DFT results

Crystal  Space group  Case  Method  Remark  Defect–dislocation binding energy at E_F = E_V + 0.17 eV, positive for attraction [eV]  Defect–dislocation binding energy at E_F = E_V + 1.08 eV, positive for attraction [eV]
GaAs  F-43m  Mg on Ga's site at the Ga core of the perfect 60° dislocation, Burgers vector 1/2⟨110⟩, line along ⟨110⟩, glide plane (111), core structure: glide set, with a 5/7 ring and a single period, one defect per 16.0 Å of line  HSE06 on r2SCAN geometries  the same calculation in r2SCAN missed its lab check in Si; includes the potential of a charged line, which depends on the cell  0.71  0.70